DFT results

Formula  Space group  Theory  Result
NbMn2Co4Al  P4/mmm  DFT-r2SCAN  calculated density 7.82 g/cm^3; E_coh 4.72 eV per atom; Fermi-level density of states 0.247 per eV per atom
orthorhombic PbBiO2I  Cmcm, orthorhombic  r2SCAN+rVV10  calculated density 8.59 g/cm^3; energy relative to competing phases -64 meV/atom; E_coh 3.83 eV per atom
CrBO3  Pnma  r2SCAN+U  calculated density 4.11 g/cm^3
monoclinic BaGaGe5  Cm, monoclinic  DFT-r2SCAN  calculated density 5.39 g/cm^3; energy relative to competing phases 119 meV/atom; E_coh 3.65 eV per atom; Fermi-level density of states 0.28 per eV per atom
LiAl(OH)4  P21  r2SCAN+rVV10  calculated density 2.46 g/cm^3; energy relative to competing phases 25 meV/atom; E_coh 4.44 eV per atom
hexagonal SrAgBi  P6_3mc, hexagonal  DFT-PBE  calculated density 7.34 g/cm^3; energy relative to competing phases -58 meV/atom; E_coh 2.84 eV per atom; Fermi-level density of states 0.02 per eV per atom
tetragonal Sr2MnReO6  I4/mmm, tetragonal  DFT-r2SCAN  calculated density 6.97 g/cm^3; E_coh 5.63 eV per atom; Fermi-level density of states 0.338 per eV per atom
monoclinic K3Ni3MnO8  C2/m, monoclinic  r2SCAN+U  calculated density 4.33 g/cm^3; energy relative to competing phases 64 meV/atom
orthorhombic K2Fe3Se4  Ibam, orthorhombic  DFT-r2SCAN  calculated density 4.23 g/cm^3; energy relative to competing phases 10 meV/atom; E_coh 3.68 eV per atom
AgWF8  P21/m  r2SCAN+U  calculated density 4.95 g/cm^3
monoclinic Cs3CoFeO5  Pm, monoclinic  r2SCAN+U  calculated density 4.52 g/cm^3; energy relative to competing phases 39 meV/atom
YPd2Si2  I4/mmm  DFT-r2SCAN  calculated density 7.00 g/cm^3; energy relative to competing phases -70 meV/atom; E_coh 5.31 eV per atom; Fermi-level density of states 0.42 per eV per atom
orthorhombic ZrCrB4  Cmmm, orthorhombic  DFT-PBE  calculated density 5.71 g/cm^3; energy relative to competing phases 5 meV/atom; E_coh 6.60 eV per atom; Fermi-level density of states 0.29 per eV per atom
orthorhombic BiZrF7  Cmcm, orthorhombic  DFT-r2SCAN  calculated density 4.26 g/cm^3; energy relative to competing phases 70 meV/atom; E_coh 4.91 eV per atom
monoclinic Fe4Cr2O9  Cc, monoclinic  r2SCAN+U  calculated density 5.22 g/cm^3; energy relative to competing phases 7 meV/atom
tetragonal CrMn  P4/nmm, tetragonal  DFT-r2SCAN  calculated density 6.28 g/cm^3; E_coh 3.33 eV per atom; Fermi-level density of states 0.523 per eV per atom